First-principles data

crystal; space group; method; net magnetic moment [μB per atom]
NaFe5O8; C2/m; r²SCAN+U; 0.36
Mn₄Co₈InGe₃; Pm3̄m, cubic; r2SCAN; 1.22
KCuAlF₆; P4̄2₁m, tetragonal; r²SCAN+rVV10; 0.00
CoPdCl4; P2/m; r²SCAN+U; 0.00
SrCaZr₂O₆; Pmc2₁, orthorhombic; r2SCAN; 0.00
Ca₄LaPt₂; C2/c, monoclinic; PBE; 0.00
Ac2CrMoO6; P21/m; r²SCAN+U; 0.00
Rb₂TaAgPo₄; C2, monoclinic; r²SCAN+rVV10; 0.00
ReC₄N₃; R3̄c, rhombohedral; r2SCAN; 0.00
Li₂AuTl; Fm3̄m, cubic; PBE; 0.00
PaUO₅; Ima2, orthorhombic; r²SCAN+rVV10; 0.00
Na₂GeIrO₆; R3, rhombohedral; r2SCAN; 0.00
AcPaO4; Pmmn; r2SCAN; 0.00
AlB2-type ScZn₂; -; PBE; 0.00
YUN₃; Pnma, orthorhombic; PBE; 0.00
K₂RuSbO₆; R3̄, rhombohedral; HSE06; 0.00
YInS₂; R3̄m, rhombohedral; HSEsol; 0.00
CuMnTe2; I-42d; r2SCAN; 1.00
TiOF; I4₁md, tetragonal; r2SCAN; 0.33
SnWO₄; I4₁/amd, tetragonal; r2SCAN; 0.00
KSrMo₂O₆; F4̄3m, cubic; r²SCAN+U; 0.00
CaSiF₆; R3̄m, rhombohedral; HSE06; 0.00
RbSrBr₃; Pm3̄m, cubic; r²SCAN+rVV10; 0.00
NiMnSe2; C2; r2SCAN; 0.75